Calculated properties

hydroxylated rutile SnO2(110) (OH_t 4.7 nm⁻², OH_br 4.7 nm⁻²), surface O atom (bonded to Sn, and to Si of the adsorbate; accepting an H bond from O; level with the adsorbate-free surface's top heavy atom) beside the adsorbed product of the step O-H* + Si2Cl6 → O-Si(SiCl3)Cl2* + HCl (SiCl3 = trichlorosilyl), at a coverage of 0.78/nm² | r2SCAN on r2SCAN+rVV10 geometries (remark: the product may have lower forms) | initial-state Bader charge of O (no core hole) -1.49 e | Bader charge on O in the core-hole state, including the charge of the hole -0.87 e
corundum (aluminum(III) oxide), (La_Al + Ca_Al) complex, defect charge of -1 | r²SCAN | Bader charge on a single O atom at 1.4 Å from the defect centre -1.52 e | Bader charge on a single O atom at 1.9 Å from the defect centre -1.62 e | Bader charge on a single O atom at 2.1 Å from the defect centre -1.64 e | Bader charge on a single O atom at 2.5 Å from the defect centre -1.67 e | Bader charge on a single Al atom at 2.5 Å from the defect centre 2.51 e | Bader charge on a single O atom at 2.7 Å from the defect centre -1.58 e
hydroxylated β-Ga2O3(010), with 5.8 terminal OH and 5.8 bridging OH per nm², surface O atom (bonded to 2 Ga; accepting an H bond from N; 1.8 Å below the adsorbate-free surface's top heavy atom; one of 2 alike) beside reacted Hf(NMe2)4 (turned into C8H26HfN4 (with H2 from the slab, on O)), coverage 0.73 per nm² | r2SCAN on r2SCAN+rVV10 geometries (remark: other products may be lower) | initial-state Bader charge of O (no core hole) -1.27 e | Bader charge on O in the core-hole state, including the charge of the hole -0.77 e
pristine Si0.5Ge0.5(100) with buckled dimers in a p(2×2) arrangement, O atom (bonded to Mo) of intact adsorbed MoO2Cl2, at a coverage of 0.82/nm² | r2SCAN on r2SCAN+rVV10 geometries (remark: one random arrangement of the alloy; at best metastable, as a reacted form is lower; less sure, as electrons probably drifted into a level that the hole pulls down) | Bader charge on O in the core-hole state, including the charge of the hole -0.51 e | screening electrons gained by the adsorbate with the core hole (Bader count, which overstates charge transfer) 0.63
bare hexagonal La2O3(0001), surface O atom (bonded to H and 3 La; 0.5 Å above the adsorbate-free surface's top heavy atom) beside reacted EtSH (split into C2H5S (on La) and H (on O)), coverage 0.83 per nm² | r2SCAN on r2SCAN+rVV10 geometries (remark: other products may be lower) | initial-state Bader charge of O (no core hole) -1.39 e
an extra O atom in amorphous Ni60Nb40, in one cell, at the highest saddle of the easiest endless path, with nearby atoms Nb 1.96, Ni 1.97, Nb 2.01, Ni 2.09, Nb 2.19 Å away | r²SCAN (remark: a learned potential made the glass) | QTAIM charge on O -1.25 e | approximate partial volume of O 8.7 Å^3 | largest displacement of any host atom (here Nb) 0.40 Å
pristine monoclinic HfO2(001), O atom (bonded to Ru, and to O and Hf of the surface) of intact adsorbed RuO4, at a coverage of 0.95/nm² | r2SCAN on r2SCAN+rVV10 geometries (remark: the surface is metastable, as it has a lower form; a bond of the surface opens; less sure, as electrons probably drifted into a level that the hole pulls down) | Bader charge on O in the core-hole state, including the charge of the hole -0.35 e | screening electrons gained by the adsorbate with the core hole (Bader count, which overstates charge transfer) 0.60
Ru(0001), with a quarter layer of O in hcp hollows (2×2), surface O atom (bonded to Ru, and to C of the adsorbate; 0.8 Å above the adsorbate-free surface's top heavy atom) beside reacted dicobalt hexacarbonyl tert-butylacetylene (split into C12H9Co2O6 (on O and Ru) and H (on Ru)), coverage 0.57 per nm² | r2SCAN on r2SCAN+rVV10 geometries (remark: other products may be lower) | initial-state Bader charge of O (no core hole) -1.11 e | Bader charge on O in the core-hole state, including the charge of the hole -0.73 e
monoclinic zirconium(IV) oxide (P2_1/c, #14), point defect Ag_Zr, charge +1, atom: O with 1 Ag at 2.00 Å and 2 Zr at 2.11 to 2.14 Å, 2.0 Å from the defect | r²SCAN (remark: metastable, as the same atoms form a lower defect; the ground state's spin is unsure) | ground-state partial charge on oxygen from Bader analysis -1.01 e
(OH + H)/AlN(10-10) (one Al-OH bond per top Al, one N-H bond per top N), surface O atom (bonded to H and Al, and to Si of the adsorbate; donating an H bond to O; level with the adsorbate-free surface's top heavy atom) beside intact adsorbed SiH2Cl2, at a coverage of 1.08/nm² | r2SCAN on r2SCAN+rVV10 geometries (remark: the surface is metastable, as it has a lower form) | initial-state Bader charge of O (no core hole) -1.59 e | Bader charge on O in the core-hole state, including the charge of the hole -0.94 e
fluorinated ZnO(10-10) (wurtzite) with F at 11.9 per nm², surface O atom (bonded to 3 Zn; 2.7 Å below the adsorbate-free surface's top heavy atom) beside intact adsorbed pyridine, at a coverage of 0.75/nm² | r2SCAN on r2SCAN+rVV10 geometries (remark: the surface is metastable, as it has a lower form; a bond of the surface opens) | initial-state Bader charge of O (no core hole) -1.24 e | Bader charge on O in the core-hole state, including the charge of the hole -0.77 e
hafnium zirconate (Pc, #7), (La_Zr + Ga_Hf) complex, defect with net charge -2 in the polar orthorhombic polymorph, (001) planes occupied alternately by hafnium and zirconium | r²SCAN | Bader charge on a single O atom at 1.0 Å from the defect centre -1.31 e | Bader charge on a single O atom at 2.1 Å from the defect centre -1.31 e | Bader charge on a single O atom at 2.2 Å from the defect centre -1.32 e | Bader charge on a single O atom at 2.6 Å from the defect centre -1.34 e | Bader charge on a single O atom at 2.9 Å from the defect centre -1.29 e | Bader charge on a single O atom at 3.0 Å from the defect centre -1.34 e
SiO2(10-10) (α-quartz) hydroxylated with 7.6 vicinal silanols per nm², surface O atom (bonded to H and Si, and to Al of the adsorbate; donating an H bond to O; 0.1 Å below the adsorbate-free surface's top heavy atom) beside intact adsorbed AlCl3, at a coverage of 0.76/nm² | r2SCAN on r2SCAN+rVV10 geometries | initial-state Bader charge of O (no core hole) -1.58 e | Bader charge on O in the core-hole state, including the charge of the hole -0.92 e
fluorinated (111) surface of cubic bixbyite Y2O3 with 3.1 bridging F atoms per nm², surface O atom (bonded to H and 3 Y; 0.5 Å below the adsorbate-free surface's top heavy atom) beside reacted EtSH (split into C2H5S (on Y) and H (on O)), at a coverage of 0.52/nm² | r2SCAN on r2SCAN+rVV10 geometries (remark: other products may be lower) | initial-state Bader charge of O (no core hole) -1.42 e | Bader charge on O in the core-hole state, including the charge of the hole -0.86 e
Co(0001) (clean surface), O atom (bonded to C, and to 2 Co of the surface) of intact adsorbed EtCOOH, at a coverage of 1.19/nm² | r2SCAN on r2SCAN+rVV10 geometries | initial-state Bader charge of O (no core hole) -1.25 e | Bader charge on O in the core-hole state, including the charge of the hole -0.79 e | screening electrons gained by the adsorbate with the core hole (Bader count, which overstates charge transfer) 0.75
Pt/a-HfO2/Pt junction with (111)-oriented electrodes, added O atom (bonded to 4 Pt at 2.00 to 2.07 Å; 2.9 Å into the electrode from the electrode's outer plane) at interstitial O (2.9 Å into the electrode from the electrode's outer plane) in a stack | r²SCAN (remark: one small model of the interface; the stack has a lower, rebuilt form; includes a wider rearrangement of the stack) | ground-state atoms-in-molecules (AIM) charge on O -0.81 e
hafnon (hafnium(IV) silicate), (V_O + V_Hf) complex, defect charge of 0 | r²SCAN | Bader charge on a single O atom at 2.3 Å from the defect centre -1.45 e | O QTAIM charge (single atom, 2.4 Å from the defect centre, lower-valued of 2 site types there) -1.46 e | net Bader charge of one oxygen atom located 2.4 Å from the center of the defect, for the higher-valued of 2 kinds of site there -0.79 e | mean Bader charge per atom for 2 O atoms lying 2.5 Å from the defect center -1.44 e | Bader charge on a single Si atom at 2.9 Å from the defect centre 3.20 e | Bader charge on a single Hf atom at 3.0 Å from the defect centre 2.72 e
bare Cu2O(111) surface, O atom (bonded to C, and to Cu of the surface; accepting an H bond from O) of intact adsorbed acetylacetone (enol), at a coverage of 0.81/nm² | r2SCAN on r2SCAN+rVV10 geometries (remark: another termination may be more stable; the surface is metastable, as it has a lower form; includes a rearrangement of the slab; less sure, as electrons probably drifted into a level that the hole pulls down) | Bader charge on O in the core-hole state, including the charge of the hole -0.74 e | screening electrons gained by the adsorbate with the core hole (Bader count, which overstates charge transfer) 0.22
fully OH-functionalized Si(111), one OH per top-layer atom, surface O atom (bonded to H and Si, and to Zr of the adsorbate; 0.1 Å below the adsorbate-free surface's top heavy atom; one of 2 alike) beside reacted ZrCl4 (split into Cl3Zr (on O) and Cl (with no bond to the surface)), at a coverage of 0.87/nm² | r2SCAN on r2SCAN+rVV10 geometries (remark: an idealized termination; other products may be lower) | initial-state Bader charge of O (no core hole) -1.46 e | Bader charge on O in the core-hole state, including the charge of the hole -0.92 e
cubic diindium trioxide, (Sn_In + Mg_In) complex, charge 0, on the In site with 6 O at 2.13 to 2.23 Å and the In site with 6 O at 2.18 Å, atom: O with 1 Sn at 2.07 Å, 2 In at 2.15 to 2.23 Å and 1 Mg at 2.30 Å, 2.1 Å from the defect | r²SCAN | ground-state partial charge on oxygen from Bader analysis -1.33 e | Δq_Bader(O) relative to the pristine bulk -0.04 e
Ge(100)-(2×1), with one OH and one H on each dimer, and every OH on the same side of the row, surface O atom (bonded to Ge, and to Zr of the adsorbate; level with the adsorbate-free surface's top heavy atom) beside the adsorbed product of the step O-H* + ZrCp(NMe2)3 → O-Zr(C5H5)(NMe2)2* + HNMe2, coverage 0.78 per nm² | r2SCAN on r2SCAN+rVV10 geometries (remark: the product may have lower forms) | initial-state Bader charge of O (no core hole) -1.27 e | Bader charge on O in the core-hole state, including the charge of the hole -0.78 e
TaN(001)/a-Al2O3/TaN(001) stack with 4.8 extra O atoms per nm², O atom (bonded to 3 Al at 1.75 to 1.84 Å; 2.8 Å from the defect's centre; 3.6 Å into the amorphous Al2O3 from the electrode's outer plane) at interstitial O (2.0 Å into the amorphous Al2O3 from the electrode's outer plane) in a stack | r²SCAN (remark: one small model of the interface; the stack has a lower, rebuilt form; includes a wider rearrangement of the stack; atoms move off their sites) | ground-state atoms-in-molecules (AIM) charge on O -1.71 e | change in the atom's electron count on creating its core hole, for bands within about 1 eV of the Fermi level 0.00
Ir(111) (clean surface), O atom (in C10H9Co2O4; bonded to C; O-C 1.14 Å; one of 2 alike) of reacted dicobalt hexacarbonyl tert-butylacetylene (split into C10H9Co2O4 (on Ir), 2 × CO (on Ir) and H (on Ir)), at a coverage of 0.63/nm² | r2SCAN on r2SCAN+rVV10 geometries (remark: other products may be lower; a charge-transfer final state, so the main line may lie higher) | Bader charge on O in the core-hole state, including the charge of the hole -0.70 e | screening electrons gained by the adsorbate with the core hole (Bader count, which overstates charge transfer) 0.91
Cu(111) (clean surface), O atom (bonded to C; one of 3 alike) of intact adsorbed tricarbonyl(1,3-cyclohexadiene)ruthenium, at a coverage of 1.14/nm² | r2SCAN on r2SCAN+rVV10 geometries (remark: partly dissociated, with a bond stretched by over 18%; at best metastable, as a reacted form is lower) | initial-state Bader charge of O (no core hole) -1.16 e | Bader charge on O in the core-hole state, including the charge of the hole -0.75 e | screening electrons gained by the adsorbate with the core hole (Bader count, which overstates charge transfer) 0.85 | range (max − min) of O 1s shifts over like atoms in the initial-state approximation 0.30 eV
amorphous HfO2 capacitor with Ti3AlC(001) electrodes, O atom (bonded to 3 Hf at 2.03 to 2.29 Å; 3.3 Å from the defect's centre; 4.4 Å into the amorphous HfO2 from the electrode's outer plane) at interstitial O (1.8 Å into the amorphous HfO2 from the electrode's outer plane) in a stack | r²SCAN (remark: one small model of the interface; the stack's own moments are left out) | ground-state atoms-in-molecules (AIM) charge on O -1.36 e | change in the atom's electron count on creating its core hole, for bands within about 1 eV of the Fermi level 0.00
rhombohedral lanthanum aluminium oxide (R-3c, #167), (V_O + N_O) complex, defect charge of +3 | r²SCAN | Bader charge on a single O atom at 1.6 Å from the defect centre -1.08 e | Bader charge on a single Al atom at 1.7 Å from the defect centre 2.46 e | Bader charge on a single La atom at 2.4 Å from the defect centre 2.14 e | Bader charge on a single O atom at 2.4 Å from the defect centre -1.58 e | Bader charge on a single La atom at 2.5 Å from the defect centre 2.15 e | Bader charge on a single O atom at 2.8 Å from the defect centre -1.57 e
TaN(001)/a-HfO2/TaN(001) stack with 4.8 extra O atoms per nm², O atom (bonded to 1 Ta at 2.10 Å and 3 Hf at 2.12 to 2.34 Å; 2.6 Å from the defect's centre; 2.0 Å into the amorphous HfO2 from the electrode's outer plane) at an O vacancy (2.0 Å into the amorphous HfO2 from the electrode's outer plane) in a stack | r²SCAN (remark: one small model of the interface; the stack has a lower, rebuilt form; includes a wider rearrangement of the stack; atoms move off their sites) | ground-state atoms-in-molecules (AIM) charge on O -1.37 e | change in the atom's electron count on creating its core hole, for bands within about 1 eV of the Fermi level -0.01
an extra O atom in amorphous Cu50Zr50, in one cell, at the highest saddle of the easiest endless path, with nearby atoms Zr 2.11, Zr 2.13, Cu 2.17, Zr 2.28, Zr 2.38 Å away | r²SCAN (remark: a learned potential made the glass) | QTAIM charge on O -1.39 e | approximate partial volume of O 4.5 Å^3 | largest displacement of any host atom (here Zr) 0.49 Å
amorphous InGaZnO4 with 6.9 OH per nm², O atom (in C3H7AlO; bonded to C and Al, and to Ga of the surface) of the adsorbed product of the step O-H* + O-AlMe(OiPr)* → (O)2Al(OiPr)* + CH4 (earlier: AlMe2(OiPr) monomer binds at O-H and loses Me as CH4), coverage 0.86 per nm² | r2SCAN on r2SCAN+rVV10 geometries (remark: one small patch, and a learned potential made the glass; the surface is metastable, as it has a lower form; the product may have lower forms) | initial-state Bader charge of O (no core hole) -1.34 e | Bader charge on O in the core-hole state, including the charge of the hole -0.79 e | screening electrons gained by the adsorbate with the core hole (Bader count, which overstates charge transfer) 0.23
single O atom inserted into amorphous Ti60Ni40, in one cell, at the highest saddle of the easiest endless path, with nearby atoms Ti 1.90, Ni 1.97, Ti 1.99, Ti 2.07 Å away | r²SCAN (remark: a learned potential made the glass) | QTAIM charge on O -1.30 e | approximate partial volume of O 9.8 Å^3 | Δμ_cell from adding O -0.58 μB | largest displacement of any host atom (here Ni) 0.43 Å
hydroxylated anatase TiO2(001) at a terminal OH coverage of 4.7 nm⁻², surface O atom (bonded to H and Ti, and to Ti of the adsorbate; 0.4 Å above the adsorbate-free surface's top heavy atom) beside the adsorbed product of the step O-H* + Ti(OMe)4 → O-Ti(OMe)3* + MeOH, at a coverage of 0.78/nm² | r2SCAN on r2SCAN+rVV10 geometries (remark: the real surface's full reconstruction is left out; the product may have lower forms) | initial-state Bader charge of O (no core hole) -1.27 e | Bader charge on O in the core-hole state, including the charge of the hole -0.79 e
Pt(111) (clean surface), O atom (in OH; bonded to H, and to 2 Pt of the surface; donating an H bond to O) of reacted H2O2 (split into 2 × OH (on Pt)), at a coverage of 0.94/nm² | r2SCAN on r2SCAN+rVV10 geometries (remark: other products may be lower) | initial-state Bader charge of O (no core hole) -0.97 e | Bader charge on O in the core-hole state, including the charge of the hole -0.73 e | screening electrons gained by the adsorbate with the core hole (Bader count, which overstates charge transfer) 0.72